Ni8Ir(100) slab (space group I4/mmm), outermost layer 3 Ni, subsurface Ni2Ir; DFT (r2SCAN); half the trace of the surface stress tensor (tensile positive) 1.6 N/m
Ba2SiTe2S2 (space group P21/m), (001) surface, ending in Ba over Te; r2SCAN+rVV10; half the trace of the surface stress tensor (tensile positive) 0.3 N/m
Mg7Sn(114) slab (space group I4/mmm), outermost layer Mg7Sn, subsurface Mg7Sn; DFT (r2SCAN); half the trace of the surface stress tensor (tensile positive) 1.1 N/m
CaRuZn (space group Imma), (001) surface, ending in half a plane of Zn over Ca; DFT (r2SCAN); half the trace of the surface stress tensor (tensile positive) 1.6 N/m
Pd3Ga7(111) slab (space group Im-3m), outermost layer Ga, subsurface Pd3Ga3; DFT (r2SCAN); half the trace of the surface stress tensor (tensile positive) -0.3 N/m
TiNb4 (space group Fmmm), (113) surface, ending in Nb over Nb and Ti; DFT (r2SCAN); half the trace of the surface stress tensor (tensile positive) 1.3 N/m
Bi3IrO7 (space group Cmcm), (110) surface, ending in half a plane of Bi over Bi; DFT (r2SCAN); half the trace of the surface stress tensor (tensile positive) 0.4 N/m
Ag6SbF12 (space group R-3), (0001) surface, ending in 3 F over 3 F and 3 Ag; DFT (r2SCAN); half the trace of the surface stress tensor (tensile positive) 0.3 N/m
SrAu2(001) slab (space group Imma), outermost layer 2 Au, subsurface Sr; DFT (r2SCAN); half the trace of the surface stress tensor (tensile positive) 0.9 N/m
CaAs2(10-2) slab (space group P21/m), outermost layer As, subsurface Ca, As and As; DFT (r2SCAN); half the trace of the surface stress tensor (tensile positive) 1.1 N/m
Sr2Pt2In (space group C2/c), (110) surface, ending in half a plane of Sr over Pt; DFT (r2SCAN); half the trace of the surface stress tensor (tensile positive) 0.9 N/m
Ba2Ti3O8(31-1) slab (space group C2/m), outermost layer O, subsurface O and Ti; DFT (r2SCAN); half the trace of the surface stress tensor (tensile positive) 0.5 N/m
ErPt2Si2(103) slab (space group I4/mmm), outermost layer Pt, subsurface Si; DFT (r2SCAN); half the trace of the surface stress tensor (tensile positive) 1.6 N/m
Gd2Tl (space group P63/mmc), (10-10) surface, ending in half a plane of Gd over GdTl; DFT (r2SCAN); half the trace of the surface stress tensor (tensile positive) 0.8 N/m
BaCu2Te2 (space group Pnma), (001) surface, ending in CuTe over Cu; r2SCAN+rVV10; half the trace of the surface stress tensor (tensile positive) 1.0 N/m
MnCo5Al6(010) slab (space group Cmmm), outermost layer Co2Al2, subsurface MnCoAl2; DFT (r2SCAN); half the trace of the surface stress tensor (tensile positive) 2.3 N/m
Heusler Ni2NbSn(100) slab, outermost layer a half layer of Ni, subsurface NbSn; DFT (r2SCAN); half the trace of the surface stress tensor (tensile positive) 0.4 N/m
MgB2C2(112) slab (space group Cmce), outermost layer a half layer of B4C2, subsurface C; DFT (r2SCAN); half the trace of the surface stress tensor (tensile positive) 0.1 N/m
C8HN4O2Rb (space group P21/c), (001) surface, ending in N over C; r2SCAN+rVV10; half the trace of the surface stress tensor (tensile positive) 0.1 N/m
RuPSe(001) slab (space group P21/c), outermost layer P, subsurface Se; DFT (r2SCAN); half the trace of the surface stress tensor (tensile positive) -1.5 N/m
Cs2U2O7 (space group C2/m), (20-1) surface, ending in O over O and U; DFT (r2SCAN); half the trace of the surface stress tensor (tensile positive) 0.4 N/m
Sc3IrGa2(101) slab (space group P4/mmm), outermost layer ScGa, subsurface ScIr; DFT (r2SCAN); half the trace of the surface stress tensor (tensile positive) 1.9 N/m
FeCo5Al6(010) slab (space group Cmmm), outermost layer Co2Al2, subsurface FeCoAl2; DFT (r2SCAN); half the trace of the surface stress tensor (tensile positive) 1.1 N/m
L12 TiAl3(111) slab (space group Pm-3m), outermost layer TiAl3, subsurface TiAl3; DFT (r2SCAN); half the trace of the surface stress tensor (tensile positive) 3.0 N/m
YNiP(10-10) slab (space group P63/mmc), outermost layer a half layer of Y, subsurface NiP; DFT (r2SCAN); half the trace of the surface stress tensor (tensile positive) -0.1 N/m
LaPd4In2(101) slab (space group I4/mmm), outermost layer a half layer of La, subsurface In; DFT (r2SCAN); half the trace of the surface stress tensor (tensile positive) 1.3 N/m
HfMn2(0001) slab (space group P63/mmc), outermost layer a half layer of Mn, subsurface Hf; DFT (r2SCAN); half the trace of the surface stress tensor (tensile positive) 0.4 N/m
ordered SnTe0.2Se0.8(010) slab (space group C2/m), outermost layer Sn5TeSe4, subsurface Sn5TeSe4; r2SCAN+rVV10; half the trace of the surface stress tensor (tensile positive) 0.5 N/m
Zr5In2C3(01-12) slab (space group R-3m), outermost layer In, subsurface Zr, Zr, C and ZrC; DFT (r2SCAN); half the trace of the surface stress tensor (tensile positive) 1.4 N/m
ordered MnGa0.25Al0.75(112) slab (space group Pmmm), outermost layer Mn4GaAl3, subsurface Mn4GaAl3; DFT (r2SCAN); half the trace of the surface stress tensor (tensile positive) 0.6 N/m
La2Rh5B4(111) slab (space group Fmmm), outermost layer a half layer of Rh, subsurface La; DFT (r2SCAN); half the trace of the surface stress tensor (tensile positive) 2.0 N/m
In3Te4(10-14) slab (space group R-3m), outermost layer a half layer of In, subsurface Te; r2SCAN+rVV10; half the trace of the surface stress tensor (tensile positive) 0.5 N/m